Simulation summary

| formula | space group | case | functional | ⁶⁹Ga quadrupolar coupling constant C_Q [MHz] | N↑ − N↓ in the atom's Voronoi cell [electrons] |
|---|---|---|---|---|---|
| wurtzite GaN | P63mc | Si on Ga's site next to a vacancy of Ga, charge -1, spin 1/2, about C1 symmetry, nucleus: Ga with 4 N at 1.92 to 1.95 Å, 1.93 Å from the atom with the most spin | DD-PBE0 on HSE06 geometries | -12.3 | -0.002 |